Relaxed structures from a DFT study of an O vacancy near the interface of Al2O3 on Ge(001)

They can include metastable forms and reference structures, such as a clean host or a free molecule. Learned potentials proposed many of the starting structures, and made any amorphous part.

A periodic cell (Al52Ge96H4O89, charge +1, net moment 1 μB), relaxed in r2SCAN:
241
Lattice="11.3521 0 0 0 11.3521 0 0.9681 0.4424 29.8057" pbc="T T T"
O 8.543 8.72 0.073
Ge 5.034 10.582 0.442
Ge 2.04 1.938 0.483
Ge 4.385 4.193 0.522
Ge 7.476 1.438 0.672
Ge 10.587 4.886 0.728
Ge 1.063 6.555 0.795
Ge 7.458 7.444 0.861
Ge 9.893 9.713 0.872
Ge 3.342 0.319 1.882
Ge 5.971 2.915 1.943
Ge 0.291 3.031 1.9
Ge 3.069 5.749 1.937
Ge 5.841 8.816 2
Ge 8.846 5.847 2.112
Ge 0.244 8.474 2.077
Ge 8.775 0.075 2.17
Ge 1.754 10.126 3.222
Ge 4.463 7.258 3.33
Ge 10.282 1.559 3.381
Ge 1.754 4.313 3.448
Ge 7.333 4.409 3.378
Ge 4.619 1.587 3.509
Ge 7.346 10.021 3.547
Ge 10.183 7.237 3.624
Ge 0.362 0.142 4.775
Ge 8.799 2.977 4.784
Ge 5.929 5.86 4.782
Ge 3.082 8.686 4.764
Ge 5.976 0.133 4.916
Ge 3.154 2.957 4.901
Ge 0.311 5.748 4.866
Ge 8.773 8.658 4.977
Ge 1.696 7.246 6.236
Ge 4.518 10.053 6.248
Ge 1.731 1.529 6.285
Ge 7.413 1.569 6.275
Ge 4.556 4.432 6.255
Ge 10.214 4.365 6.254
Ge 7.341 7.209 6.303
Ge 10.256 10.114 6.255
Ge 8.84 0.163 7.69
Ge 0.279 2.958 7.672
Ge 5.975 2.998 7.668
Ge 3.129 5.839 7.663
Ge 8.803 5.789 7.673
Ge 0.276 8.65 7.668
Ge 5.935 8.658 7.685
Ge 3.141 11.463 7.692
Ge 4.562 1.554 9.098
Ge 10.237 1.569 9.123
Ge 1.704 4.4 9.082
Ge 7.405 4.382 9.096
Ge 4.532 7.245 9.096
Ge 10.207 7.222 9.106
Ge 1.703 10.059 9.079
Ge 7.388 10.079 9.087
Ge 6.011 0.168 10.533
Ge 3.093 2.945 10.505
Ge 8.803 2.971 10.532
Ge 5.986 5.829 10.458
Ge 11.649 5.813 10.532
Ge 3.094 8.644 10.493
Ge 8.785 8.649 10.523
Ge 11.675 11.496 10.491
Ge 4.557 4.405 11.817
Ge 10.252 4.349 11.948
Ge 7.349 7.214 11.945
Ge 4.511 10.081 11.856
Ge 10.235 10.114 11.873
Ge 1.685 1.529 11.996
Ge 7.436 1.57 12.009
Ge 1.694 7.271 11.967
Ge 5.933 3.054 13.299
Ge 3.167 5.783 13.259
Ge 8.833 5.79 13.318
Ge 5.865 8.668 13.287
Ge 11.626 8.767 13.348
Ge 3.147 11.441 13.371
Ge 8.957 11.514 13.397
Ge 11.55 2.864 13.46
Ge 1.792 4.319 14.647
Ge 7.351 10.097 14.568
Ge 4.652 1.498 14.707
Ge 10.188 7.321 14.69
Ge 7.462 4.329 14.762
Ge 4.474 7.214 14.755
Ge 1.659 10.156 14.898
Ge 10.134 1.597 15.151
Ge 11.765 5.905 15.842
Ge 6.447 0.489 15.949
Ge 6.264 6.061 15.969
Ge 8.546 8.606 16.018
Ge 3.09 2.769 16.088
Ge 2.798 8.39 16.174
Ge 7.947 2.456 16.321
Ge 0.588 0.384 16.577
O 7.431 7.281 16.674
O 1.482 7.099 16.863
H 11.05 5.216 17.02
O 1.777 1.864 17.095
O 6.342 3.113 17.334
O 9.067 9.54 17.374
H 5.97 11.532 17.359
O 3.542 9.151 17.532
O 3.551 3.535 17.638
O 5.775 5.844 17.701
O 8.696 2.318 18.017
O 11.815 10.87 18.072
O 6.456 9.188 18.236
Al 5.235 4.212 18.346
Al 6.59 7.366 18.5
Al 1.854 3.106 18.568
Al 0.999 6.742 18.595
Al 4.765 9.193 18.736
Al 7.025 2.361 18.912
O 1.66 5.07 18.87
O 11.422 3.051 18.953
Al 8.346 9.387 18.988
O 5.824 1.138 19.123
O 10.746 6.212 19.334
O 8.123 7.581 19.376
O 1.32 8.222 19.396
Al 11.755 9.726 19.428
Al 9.866 2.23 19.488
O 5.05 7.657 19.564
O 6.577 3.893 19.686
O 4.342 4.748 19.783
O 10.088 9.139 19.799
Al 11.229 4.577 20.004
O 4.464 10.314 20.082
O 7.72 10.594 20.142
O 2.473 2.985 20.25
O 8.106 1.919 20.303
Al 9.761 7.434 20.281
Al 6.021 11.267 20.278
Al 2.712 4.865 20.372
O 10.258 0.734 20.515
O 9.778 3.762 20.637
O 1.362 10.68 20.746
Al 5.598 4.369 21.068
O 3.011 6.485 21.177
Al 4.556 7.44 21.244
Al 3.086 10.433 21.229
Al 8.434 0.416 21.337
O 1.031 5.014 21.328
Al 11.586 0.454 21.633
Al 8.421 3.151 21.553
O 5.67 6.046 21.631
Al 1.374 6.705 21.792
O 8.751 7.003 21.788
O 11.145 7.44 21.754
O 6.376 0.416 21.94
Al 2.769 2.323 21.883
O 4.558 3.291 22.034
O 3.511 0.616 22.087
O 3.332 8.864 22.105
Al 7.064 6.903 22.231
O 6.038 8.36 22.227
O 0.986 1.881 22.323
O 7.295 4.237 22.308
O 8.836 1.718 22.557
Al 9.978 7.163 23.038
Al 5.059 0.535 23.101
O 11.287 10.911 23.162
O 2.598 3.245 23.489
O 1.758 6.983 23.565
Al 4.322 3.423 23.786
Al 2.905 8.378 23.773
Al 5.693 8.92 23.839
O 7.352 6.442 23.938
Al 0.921 2.699 24.018
Al 9.816 10.296 24.028
Al 7.109 4.573 24.052
O 5.002 10.454 24.093
O 10.421 5.836 24.168
O 9.921 8.483 24.192
O 4.905 1.84 24.303
Al 8.866 1.867 24.269
O 10.316 2.917 24.413
O 4.433 7.667 24.417
O 5.294 4.786 24.477
O 7.396 2.815 24.573
O 2.384 9.843 24.636
Al 1.008 10.956 24.59
Al 12.142 5.991 24.669
O 8.951 11.58 24.953
O 1.319 1.259 25.061
O 0.915 4.314 25.12
O 6.935 8.844 25.097
Al 9.96 4.429 25.351
Al 4.916 6.268 25.474
Al 7.68 7.228 25.509
O 8.175 4.795 25.637
O 11.113 10.117 25.566
Al 5.186 1.464 26.04
Al 10.687 8.281 25.955
O 12.039 7.037 26.075
Al 7.308 3.292 26.329
Al 3.305 10.118 26.256
O 6.586 11.732 26.282
O 3.712 0.562 26.389
Al 6.442 9.977 26.426
O 6.322 6.681 26.537
O 9.081 7.577 26.478
O 2.754 3.1 26.64
O 3.712 5.85 26.66
Al 8.392 11.711 26.746
Al 2.133 1.435 26.783
O 5.657 3.002 26.79
O 8.532 2.194 26.873
Al 0.927 3.851 26.915
O 2.822 8.455 26.868
O 10.474 4.094 26.998
O 4.877 9.611 27.044
O 1.684 10.943 27.184
Al 2.126 6.832 27.271
O 7.984 9.966 27.354
O 11.934 2.191 27.477
Al 11.252 10.601 27.452
O 9.985 0.432 27.562
Al 3.447 4.337 27.618
O 10.735 8.921 27.652
Al 10.146 2.313 27.757
O 1.76 5.098 27.854
Al 9.012 8.656 28.013
Al 6.388 6.756 28.35
Al 3.877 8.617 28.411
O 2.627 1.343 28.916
O 6.282 5.127 28.942
O 2.475 7.383 28.941
O 7.975 7.459 28.924
H 5.548 10.512 28.91
Al 2.14 11.017 28.958
O 5.189 7.712 29.057
H 10.968 5.073 29.16
O 3.942 3.764 29.349
O 11.771 10.811 29.292
O 9.585 2.636 29.408
O 3.288 9.903 29.45
O 7.324 0.754 29.647

A periodic cell (Al52Ge96H4O89, charge +2), relaxed in HSE06:
241
Lattice="11.3521 0 0 0 11.3521 0 0.9681 0.4424 29.8057" pbc="T T T"
O 8.539 8.725 0.139
Ge 2.029 1.922 0.441
Ge 5.052 10.567 0.409
Ge 4.356 4.195 0.483
Ge 7.525 1.475 0.683
Ge 10.6 4.892 0.694
Ge 1.064 6.568 0.753
Ge 7.472 7.43 0.897
Ge 9.9 9.702 0.923
Ge 3.362 0.343 1.85
Ge 5.936 2.91 1.907
Ge 0.294 3.033 1.868
Ge 3.057 5.753 1.902
Ge 5.852 8.821 2
Ge 8.868 5.832 2.11
Ge 0.262 8.461 2.086
Ge 8.759 0.062 2.193
Ge 1.773 10.128 3.194
Ge 7.331 4.394 3.345
Ge 4.443 7.262 3.3
Ge 10.279 1.574 3.357
Ge 1.743 4.323 3.423
Ge 4.615 1.594 3.506
Ge 10.19 7.229 3.626
Ge 7.325 10.028 3.567
Ge 0.365 0.152 4.74
Ge 5.924 5.864 4.741
Ge 3.078 8.692 4.747
Ge 8.794 2.98 4.762
Ge 5.964 0.148 4.927
Ge 3.14 2.973 4.88
Ge 0.312 5.745 4.864
Ge 8.77 8.658 4.968
Ge 10.198 4.367 6.237
Ge 4.546 4.452 6.228
Ge 1.693 7.258 6.222
Ge 4.503 10.056 6.239
Ge 10.256 10.13 6.23
Ge 1.72 1.539 6.262
Ge 7.414 1.592 6.267
Ge 7.327 7.209 6.281
Ge 5.964 3.025 7.644
Ge 0.272 8.669 7.647
Ge 3.124 0.12 7.673
Ge 8.84 0.177 7.674
Ge 0.263 2.965 7.65
Ge 8.79 5.795 7.651
Ge 3.127 5.859 7.65
Ge 5.925 8.663 7.668
Ge 1.684 4.419 9.047
Ge 4.555 1.569 9.06
Ge 10.233 1.583 9.12
Ge 7.378 4.414 9.085
Ge 10.195 7.237 9.068
Ge 4.519 7.267 9.097
Ge 1.69 10.076 9.071
Ge 7.379 10.095 9.059
Ge 5.989 0.179 10.502
Ge 11.674 0.16 10.497
Ge 3.08 2.961 10.45
Ge 8.772 2.989 10.501
Ge 11.638 5.841 10.499
Ge 5.979 5.87 10.472
Ge 3.08 8.671 10.497
Ge 8.778 8.662 10.483
Ge 4.519 4.418 11.772
Ge 10.203 4.399 11.889
Ge 7.343 7.291 11.95
Ge 4.499 10.114 11.865
Ge 10.231 10.097 11.85
Ge 1.718 1.554 11.975
Ge 7.41 1.578 11.975
Ge 1.668 7.295 11.959
Ge 5.874 3.053 13.241
Ge 3.154 5.805 13.225
Ge 11.541 2.919 13.339
Ge 8.823 5.856 13.294
Ge 5.873 8.75 13.324
Ge 8.892 11.459 13.338
Ge 11.604 8.776 13.37
Ge 3.172 11.482 13.412
Ge 1.687 4.395 14.573
Ge 7.395 4.365 14.623
Ge 4.475 7.232 14.714
Ge 10.148 7.359 14.737
Ge 7.3 10.208 14.7
Ge 4.675 1.556 14.788
Ge 10.26 1.475 14.926
Ge 1.688 10.143 14.909
Ge 11.758 5.973 15.895
Ge 6.258 6.077 15.94
Ge 8.37 2.607 15.98
Ge 2.925 2.799 15.956
Ge 6.592 0.771 16.094
Ge 8.499 8.642 16.087
Ge 2.855 8.397 16.184
Ge 0.59 0.351 16.561
O 7.365 7.298 16.708
O 1.546 7.142 16.851
O 1.753 1.828 17.05
H 11.107 5.281 17.091
O 9.041 3.503 17.333
H 6.222 0.276 17.493
O 3.31 3.673 17.499
O 3.697 9.106 17.507
O 9.022 9.53 17.461
O 5.717 5.785 17.648
O 6.007 2.962 17.828
Al 4.915 4.243 18.13
O 11.666 11.031 18.109
O 6.507 9.163 18.4
Al 1.864 3.048 18.537
Al 6.608 7.313 18.544
Al 1.061 6.939 18.625
Al 9.731 2.997 18.814
O 11.485 3.263 18.81
Al 4.798 9.129 18.819
O 1.729 5.272 18.964
Al 8.328 9.322 19.088
Al 6.794 2.273 19.197
O 8.551 1.749 19.258
O 10.834 6.347 19.325
O 1.306 8.478 19.278
O 8.138 7.485 19.41
Al 11.642 9.915 19.522
O 5.067 7.55 19.597
O 4.407 4.605 19.743
O 10.045 9.105 19.841
Al 11.367 4.745 19.944
O 5.96 1.169 20.159
O 2.489 2.963 20.219
O 4.516 10.222 20.161
O 6.96 3.674 20.307
O 9.718 4.051 20.296
Al 9.781 7.43 20.33
O 7.8 10.581 20.338
Al 2.742 4.852 20.381
Al 8.828 0.667 20.67
O 10.475 11.592 20.693
O 1.49 10.66 20.783
Al 6.087 10.954 20.776
Al 5.501 4.262 21.067
O 3.087 6.413 21.25
Al 8.386 3.609 21.343
Al 4.674 7.344 21.334
Al 3.138 10.347 21.287
O 1.08 4.936 21.372
O 5.725 5.874 21.66
O 11.245 7.362 21.799
Al 11.766 11.663 21.801
Al 2.764 2.298 21.917
Al 1.449 6.585 21.921
O 8.805 7.122 21.867
O 8.591 1.946 21.96
O 4.547 3.23 22.092
O 3.439 0.546 22.224
O 6.107 8.156 22.234
O 3.424 8.822 22.2
O 1.003 1.863 22.335
Al 7.166 6.652 22.343
O 5.94 10.774 22.534
O 7.858 4.705 22.562
Al 10.058 7.151 23.081
O 11.503 10.773 23.3
Al 4.739 11.687 23.444
O 2.61 3.217 23.518
Al 5.804 9.189 23.638
O 1.82 6.877 23.657
Al 8.782 1.835 23.761
Al 2.959 8.295 23.847
Al 4.335 3.386 23.859
Al 0.917 2.653 24.017
O 7.29 6.506 24.12
Al 10.016 10.27 24.136
O 8.868 11.496 24.059
O 10.256 2.837 24.213
Al 7.204 4.615 24.178
O 10.434 5.821 24.217
O 10.016 8.484 24.217
O 4.835 1.774 24.426
O 4.51 7.664 24.406
O 7.41 2.736 24.472
O 5.355 4.745 24.483
O 4.782 10.341 24.623
O 2.348 9.721 24.711
Al 12.128 5.963 24.763
Al 1.076 10.904 24.848
O 7.005 9.057 25.005
O 1.326 1.261 25.1
O 0.855 4.247 25.116
Al 9.962 4.302 25.271
Al 5.009 6.299 25.441
Al 7.628 7.46 25.53
O 8.206 4.638 25.678
O 10.978 10.197 25.68
Al 10.686 8.293 26.041
O 12.063 7.072 26.125
Al 3.653 9.998 26.077
Al 5.088 1.468 26.195
Al 7.296 3.159 26.279
Al 6.511 10.061 26.415
O 3.666 0.471 26.506
O 6.559 0.477 26.524
O 9.042 7.688 26.503
O 2.754 3.041 26.644
O 3.785 5.819 26.613
O 6.341 6.814 26.577
Al 2.082 1.396 26.849
O 5.601 3.047 26.769
O 2.997 8.439 26.842
Al 0.932 3.818 26.92
O 10.463 4.026 26.942
Al 2.228 6.836 27.246
O 5.043 9.591 27.181
O 1.493 10.996 27.179
O 8.362 2.259 27.261
O 11.904 2.192 27.535
Al 3.511 4.3 27.545
O 7.906 9.994 27.551
Al 11.12 10.671 27.565
Al 8.04 0.51 27.677
O 9.84 0.483 27.738
O 10.707 8.949 27.728
Al 10.113 2.375 27.824
O 1.813 5.091 27.783
Al 8.987 8.675 28.082
Al 6.379 6.793 28.382
Al 3.943 8.645 28.43
O 2.603 1.31 28.903
O 6.249 5.147 28.922
O 2.475 7.416 28.912
H 5.548 10.545 28.862
Al 2.113 10.974 28.887
O 7.985 7.445 28.978
H 10.983 5.107 29.119
O 5.183 7.698 29.171
O 3.946 3.731 29.319
O 3.293 9.923 29.443
O 11.757 10.818 29.356
O 7.448 0.731 29.482
O 9.713 2.692 29.54

A periodic cell (Al52Ge96H4O89, charge +1, net moment 1 μB), relaxed in HSE06:
241
Lattice="11.3521 0 0 0 11.3521 0 0.9681 0.4424 29.8057" pbc="T T T"
O 8.549 8.713 0.065
Ge 2.033 1.937 0.492
Ge 4.369 4.197 0.529
Ge 5.019 10.568 0.467
Ge 7.457 1.438 0.661
Ge 10.591 4.886 0.744
Ge 1.063 6.563 0.798
Ge 7.463 7.449 0.85
Ge 9.887 9.713 0.858
Ge 3.331 0.316 1.893
Ge 5.962 2.917 1.943
Ge 0.299 3.035 1.917
Ge 3.064 5.754 1.947
Ge 5.85 8.812 2.014
Ge 8.842 5.851 2.115
Ge 0.239 8.482 2.077
Ge 8.774 0.082 2.157
Ge 1.75 10.126 3.228
Ge 4.466 7.258 3.338
Ge 10.281 1.559 3.384
Ge 7.328 4.408 3.378
Ge 4.615 1.588 3.513
Ge 1.755 4.319 3.46
Ge 7.353 10.028 3.549
Ge 10.181 7.241 3.625
Ge 0.359 0.142 4.78
Ge 8.798 2.978 4.784
Ge 5.93 5.859 4.787
Ge 3.082 8.689 4.767
Ge 5.977 0.136 4.917
Ge 3.155 2.96 4.909
Ge 0.309 5.754 4.87
Ge 8.775 8.663 4.981
Ge 1.697 7.249 6.241
Ge 4.519 10.055 6.25
Ge 1.729 1.531 6.289
Ge 7.414 1.572 6.279
Ge 4.558 4.434 6.263
Ge 10.212 4.366 6.256
Ge 7.341 7.212 6.306
Ge 10.257 10.116 6.262
Ge 3.143 0.113 7.695
Ge 8.839 0.164 7.696
Ge 0.278 2.962 7.675
Ge 5.976 2.999 7.675
Ge 3.129 5.841 7.669
Ge 8.804 5.792 7.676
Ge 0.278 8.652 7.675
Ge 5.935 8.662 7.689
Ge 4.563 1.556 9.105
Ge 10.237 1.573 9.128
Ge 1.704 4.403 9.087
Ge 7.407 4.384 9.101
Ge 4.532 7.248 9.101
Ge 10.208 7.223 9.111
Ge 1.706 10.061 9.083
Ge 7.389 10.08 9.094
Ge 6.013 0.17 10.541
Ge 3.092 2.946 10.511
Ge 8.804 2.973 10.538
Ge 5.987 5.832 10.462
Ge 11.65 5.815 10.54
Ge 3.095 8.646 10.501
Ge 8.787 8.649 10.53
Ge 11.679 11.501 10.494
Ge 4.559 4.408 11.821
Ge 4.514 10.082 11.864
Ge 10.24 10.116 11.875
Ge 1.686 1.532 12.003
Ge 7.438 1.571 12.018
Ge 10.255 4.349 11.954
Ge 7.352 7.214 11.954
Ge 1.694 7.273 11.977
Ge 5.935 3.058 13.303
Ge 3.168 5.783 13.264
Ge 8.837 5.79 13.326
Ge 5.866 8.666 13.295
Ge 11.628 8.774 13.357
Ge 3.151 11.443 13.377
Ge 8.964 11.516 13.4
Ge 11.549 2.864 13.466
Ge 7.357 10.1 14.568
Ge 4.65 1.507 14.711
Ge 1.789 4.322 14.654
Ge 10.186 7.328 14.697
Ge 7.461 4.332 14.769
Ge 4.476 7.212 14.762
Ge 1.671 10.156 14.906
Ge 10.14 1.593 15.156
Ge 6.455 0.501 15.942
Ge 11.773 5.921 15.851
Ge 6.267 6.063 15.984
Ge 8.54 8.607 16.029
Ge 3.083 2.771 16.097
Ge 2.808 8.388 16.186
Ge 7.955 2.464 16.324
Ge 0.597 0.385 16.576
O 7.424 7.288 16.676
O 1.497 7.105 16.862
H 11.063 5.246 17.041
O 1.772 1.866 17.094
O 6.344 3.116 17.338
O 9.065 9.532 17.382
H 5.987 11.527 17.35
O 3.565 9.142 17.535
O 3.547 3.529 17.642
O 5.787 5.842 17.711
O 8.7 2.331 18.013
O 11.81 10.869 18.065
O 6.467 9.189 18.253
Al 5.242 4.208 18.353
Al 6.598 7.369 18.509
Al 1.857 3.111 18.573
Al 0.997 6.742 18.595
Al 4.776 9.195 18.746
Al 7.027 2.353 18.907
O 1.662 5.074 18.867
O 11.425 3.058 18.955
Al 8.352 9.383 18.996
O 5.848 1.115 19.111
O 10.748 6.21 19.334
O 8.131 7.579 19.378
O 1.309 8.223 19.386
Al 11.756 9.728 19.421
Al 9.868 2.24 19.489
O 5.06 7.659 19.569
O 6.567 3.875 19.693
O 4.342 4.747 19.784
O 10.093 9.138 19.801
Al 11.232 4.58 20.003
O 4.474 10.313 20.088
O 7.737 10.59 20.154
O 8.117 1.918 20.294
O 2.473 2.992 20.253
Al 9.767 7.435 20.284
Al 6.038 11.262 20.282
Al 2.712 4.869 20.368
O 10.269 0.745 20.517
O 9.779 3.765 20.631
O 1.369 10.679 20.738
Al 5.594 4.366 21.07
O 3.009 6.49 21.171
Al 4.558 7.436 21.246
Al 3.092 10.433 21.226
Al 8.459 0.421 21.328
O 1.036 5.017 21.321
Al 8.418 3.153 21.544
Al 11.6 0.454 21.63
O 5.668 6.042 21.629
Al 1.374 6.704 21.788
O 8.748 7.012 21.792
O 11.141 7.428 21.751
O 6.375 0.411 21.939
Al 2.776 2.324 21.884
O 4.559 3.289 22.035
O 3.514 0.616 22.081
O 3.33 8.865 22.106
Al 7.062 6.895 22.232
O 6.028 8.343 22.234
O 0.998 1.879 22.322
O 7.3 4.248 22.296
O 8.837 1.725 22.547
Al 9.977 7.162 23.035
Al 5.059 0.524 23.095
O 11.313 10.909 23.158
O 2.605 3.24 23.49
O 1.752 6.986 23.56
Al 4.328 3.412 23.784
Al 2.903 8.378 23.771
Al 5.678 8.905 23.841
O 7.346 6.438 23.938
Al 0.928 2.697 24.013
Al 7.107 4.572 24.041
Al 9.837 10.296 24.006
O 5 10.444 24.086
O 10.421 5.838 24.166
O 9.929 8.487 24.183
O 4.904 1.827 24.297
Al 8.873 1.867 24.261
O 10.325 2.916 24.397
O 4.421 7.654 24.421
O 7.395 2.813 24.537
O 5.291 4.778 24.478
O 2.389 9.84 24.641
Al 1.018 10.957 24.595
Al 12.139 5.995 24.666
O 8.959 11.569 24.922
O 1.325 1.261 25.058
O 0.914 4.317 25.112
O 6.919 8.83 25.097
Al 9.961 4.42 25.335
Al 4.909 6.255 25.48
Al 7.667 7.221 25.508
O 8.176 4.78 25.616
O 11.117 10.116 25.556
Al 10.678 8.281 25.941
Al 5.192 1.45 26.032
O 12.039 7.047 26.065
Al 7.317 3.272 26.29
Al 3.304 10.123 26.257
O 6.594 11.719 26.259
O 3.709 0.567 26.395
Al 6.436 9.971 26.417
O 6.317 6.668 26.538
O 9.073 7.574 26.465
O 2.742 3.109 26.661
O 3.704 5.85 26.67
Al 8.402 11.694 26.705
Al 2.127 1.441 26.779
O 8.556 2.176 26.797
O 5.685 2.972 26.777
Al 0.914 3.853 26.905
O 2.817 8.463 26.877
O 10.467 4.092 26.983
O 4.872 9.619 27.04
O 1.677 10.951 27.175
Al 2.119 6.844 27.271
O 7.981 9.962 27.336
Al 11.247 10.598 27.439
O 9.978 0.424 27.546
O 11.923 2.193 27.462
Al 3.406 4.356 27.64
O 10.721 8.921 27.633
Al 10.136 2.305 27.732
O 1.733 5.112 27.846
Al 9.004 8.653 27.996
Al 6.378 6.76 28.351
Al 3.87 8.623 28.41
O 2.598 1.348 28.933
O 2.476 7.377 28.944
O 7.968 7.465 28.921
H 5.538 10.483 28.938
Al 2.129 11.021 28.947
O 6.266 5.142 28.961
O 5.186 7.724 29.049
H 10.974 5.056 29.177
O 11.763 10.797 29.277
O 9.534 2.625 29.365
O 3.923 3.771 29.361
O 3.274 9.909 29.44
O 7.291 0.749 29.681
